At the r2SCAN+rVV10 on rev-vdW-DF2 geometries level, an ordered monolayer of the phosphonic acid C12H11O3P (R-PO(OH)2 → RPO3H* + H*, R = biphenyl-4-yl, H* on a surface anion) on bare monoclinic HfO2(001) (remark: not checked against measurements; a small difference, which magnifies errors; at one density or more, includes a rearrangement of the surface; at one density or more, protons moved, so the layer isn't quite the equation's product) shows a reaction energy per added molecule (on going from 2.53 to 3.79 per nm², negative if favourable) of -3.9 eV. At the RPBE//r2SCAN+rVV10 level, an inhibitor layer of acetic acid (bound by AcOH → C2H3O2* + ½ H2) on clean (110) surface of tungsten (1.48 nm² cell) (remark: r2SCAN+rVV10 missed its lab check on layers' densities and losses) shows a reaction energy per added molecule (from 4.7 to 6.1 per nm²) of -1.18 eV, a reaction energy per added molecule (from 6.1 to 6.7 per nm²) of -0.25 eV, a reaction energy per added molecule (from 6.7 to 7.4 per nm²) of 1.55 eV and a reaction energy per added molecule (from 7.4 to 8.1 per nm²) of 3.40 eV. At the r2SCAN+rVV10 level, an inhibitor layer of butanal (bound by butanal → C4H7O* + ½ H2) on TiN(100) (clean surface) (1.78 nm² cell) (remark: this method missed its lab check on layers' densities and losses) shows a reaction energy per added molecule (from 0 to 0.6 per nm²) of -1.50 eV, a reaction energy per added molecule (from 0.6 to 1.1 per nm²) of -1.58 eV, a reaction energy per added molecule (from 1.1 to 2.2 per nm²) of -1.62 eV, a reaction energy per added molecule (from 2.2 to 2.8 per nm²) of -1.50 eV, a reaction energy per added molecule (from 2.8 to 3.9 per nm²) of -1.36 eV and a reaction energy per added molecule (from 3.9 to 4.5 per nm²) of -0.96 eV. According to ωB97M-V//r2SCAN+rVV10, an inhibitor layer of hexanethiol (bound by HexSH + OH* → C6H13S* + H2O) on amorphous SiO$_{2}$ film surface with an areal OH density of 4.1/nm² (1.45 nm² cell) (remark: r2SCAN+rVV10 missed its lab check on layers' densities and losses; one patch of a glass that a learned potential made; the full layer is unfavourable at 200 °C and 100 Pa; the slab has a lower form; this layer may not form) has a reaction energy per added molecule (from 2.8 to 3.4 per nm²) of 0.21 eV and a reaction energy per added molecule (from 3.4 to 4.1 per nm²) of 0.89 eV. According to optB88-vdW//r2SCAN+rVV10, an inhibitor layer of hexanethiol (bound by HexSH + OH* → C6H13S* + H2O) on amorphous Al2O3 with 7.2 OH per nm² (1.11 nm² cell) (remark: r2SCAN+rVV10 missed its lab check on layers' densities and losses; one patch of a glass that a learned potential made; the slab has a lower form) has a reaction energy per added molecule (from 0 to 0.9 per nm²) of -0.30 eV, a reaction energy per added molecule (from 0.9 to 1.8 per nm²) of -0.20 eV, a reaction energy per added molecule (from 1.8 to 2.7 per nm²) of -0.22 eV, a reaction energy per added molecule (from 2.7 to 3.6 per nm²) of -0.18 eV, a reaction energy per added molecule (from 3.6 to 4.5 per nm²) of -0.37 eV and a reaction energy per added molecule (from 4.5 to 5.4 per nm²) of 0.67 eV. At the optB88-vdW//r2SCAN+rVV10 level, an inhibitor layer of pyridine (bound by pyridine → C5H4N* + H*) on OH-terminated a-MoO$_{3}$ (4.1 OH/nm²) as a model for molybdenum native oxide (1.46 nm² cell) (remark: r2SCAN+rVV10 missed its lab check on layers' densities and losses; its electronic state is in doubt; not fully relaxed; one more molecule would fit; one patch of a glass that a learned potential made; sensitive to the site; some protons have moved; this layer may not form) shows a reaction energy per added molecule (from 1.4 to 2 per nm²) of -0.65 eV and a reaction energy per added molecule (from 2 to 2.7 per nm²) of -0.34 eV. At the r2SCAN+rVV10 on rev-vdW-DF2 geometries level, an ordered monolayer of the phosphonic acid C6H7O3P (R-PO(OH)2 → RPO3H* + ½ H2, R = phenyl) on pristine (100) facet of Cu (remark: not checked against measurements; a small difference, which magnifies errors) shows a reaction energy per added molecule (on going from 3.94 to 4.51 per nm², negative if favourable) of -2.0 eV. According to RPBE//r2SCAN+rVV10, an inhibitor layer of thiophene (bound by thiophene → C4H4S*) on bare Ru(0001) (1.57 nm² cell) (remark: r2SCAN+rVV10 missed its lab check on layers' densities and losses; a denser layer of further products may form) has a reaction energy per added molecule (from 1.9 to 2.5 per nm²) of -0.18 eV. At the BEEF-vdW on rev-vdW-DF2 geometries level, an ordered monolayer of the carboxylic acid C12H24O2 (R-COOH → RCOO* + H*, R = undecyl, H* on a surface anion) on adsorbate-free Cu$_{2}$O(111) (remark: not checked against measurements; a non-stoichiometric surface may be more stable; a small difference, which magnifies errors; at one density or more, not every molecule is bonded to the surface; at one density or more, protons moved, so the layer isn't quite the equation's product; at one density or more, includes a rearrangement of the surface) shows a reaction energy per added molecule (on going from 3.23 to 4.84 per nm², negative if favourable) of -1.1 eV. At the r2SCAN+rVV10 on rev-vdW-DF2 geometries level, an ordered monolayer of the carboxylic acid C13H26O2 (R-COOH → RCOO* + ½ H2, R = dodecyl) on pristine (111) facet of Au (remark: not checked against measurements; without the herringbone reconstruction; a small difference, which magnifies errors) shows a reaction energy per added molecule (on going from 3.92 to 4.58 per nm², negative if favourable) of -0.7 eV and a reaction energy per added molecule (on going from 4.58 to 5.49 per nm², negative if favourable) of -1.5 eV. At the RPBE//r2SCAN+rVV10 level, an inhibitor layer of aniline (bound by aniline → C6H6N* + ½ H2) on clean (110) surface of molybdenum (1.54 nm² cell) (remark: r2SCAN+rVV10 missed its lab check on layers' densities and losses) shows a reaction energy per added molecule (from 0 to 0.7 per nm²) of -1.16 eV, a reaction energy per added molecule (from 0.7 to 1.3 per nm²) of -0.64 eV, a reaction energy per added molecule (from 1.3 to 2 per nm²) of -0.69 eV, a reaction energy per added molecule (from 2 to 2.6 per nm²) of -0.08 eV and a reaction energy per added molecule (from 2.6 to 3.3 per nm²) of 0.73 eV. At the r2SCAN+rVV10 level, an inhibitor layer of pyridine (bound by pyridine + H* → C5H6N*) on amorphous WO$_{3}$ slab with a surface OH density of 4.1 per nm², modeling the native oxide on tungsten (1.46 nm² cell) (remark: this method missed its lab check on layers' densities and losses; one more molecule would fit; one patch of a glass that a learned potential made; this layer may not form) shows a reaction energy per added molecule (from 0.7 to 1.4 per nm²) of -1.06 eV and a reaction energy per added molecule (from 1.4 to 2 per nm²) of -0.81 eV. According to ωB97M-V//r2SCAN+rVV10, an inhibitor layer of benzoic acid (bound by PhCOOH + NH2* → C7H5O2* + NH3) on amorphous Si$_{3}$N$_{4}$ film surface with NH$_{2}$ and NH site densities of 4.3 and 4.3 nm⁻², respectively (1.16 nm² cell) (remark: r2SCAN+rVV10 missed its lab check on layers' densities and losses; one patch of a glass that a learned potential made; the slab has a lower form) has a reaction energy per added molecule (from 0 to 0.9 per nm²) of -1.01 eV, a reaction energy per added molecule (from 0.9 to 1.7 per nm²) of -0.85 eV, a reaction energy per added molecule (from 1.7 to 2.6 per nm²) of -0.90 eV, a reaction energy per added molecule (from 2.6 to 3.4 per nm²) of -0.95 eV and a reaction energy per added molecule (from 3.4 to 4.3 per nm²) of -0.74 eV. According to HSE06-D3(BJ)//r2SCAN+rVV10, an inhibitor layer of bis(dimethylamino)dimethylsilane (bound by SiMe2(NMe2)2 + H* → SiC4H12N* + C2H7N) on hydroxylated m-ZrO$_{2}$($\bar{1}$11) with 4.5 bridging OH/nm² (1.33 nm² cell) (remark: r2SCAN+rVV10 missed its lab check on layers' densities and losses) has a reaction energy per added molecule (from 0 to 0.8 per nm²) of -1.72 eV, a reaction energy per added molecule (from 0.8 to 1.5 per nm²) of -2.06 eV, a reaction energy per added molecule (from 1.5 to 2.3 per nm²) of -1.66 eV and a reaction energy per added molecule (from 2.3 to 3 per nm²) of 0.34 eV. According to optB88-vdW on rev-vdW-DF2 geometries, an ordered monolayer of the thiol C2H6S (R-SH → RS* + H*, R = ethyl, H* on a surface anion) on bare anatase TiO2(101) (remark: not checked against measurements; a small difference, which magnifies errors; at one density or more, protons moved, so the layer isn't quite the equation's product) has a reaction energy per added molecule (on going from 2.58 to 3.45 per nm², negative if favourable) of -1.0 eV and a reaction energy per added molecule (on going from 3.45 to 5.17 per nm², negative if favourable) of -0.9 eV. At the rev-vdW-DF2//r2SCAN+rVV10 level, an inhibitor layer of bis(dimethylamino)dimethylsilane (bound by SiMe2(NMe2)2 → SiC6H17N2* + ½ H2) on clean (111) surface of platinum (1.67 nm² cell) (remark: r2SCAN+rVV10 missed its lab check on layers' densities and losses) shows a reaction energy per added molecule (from 0 to 0.6 per nm²) of -1.73 eV.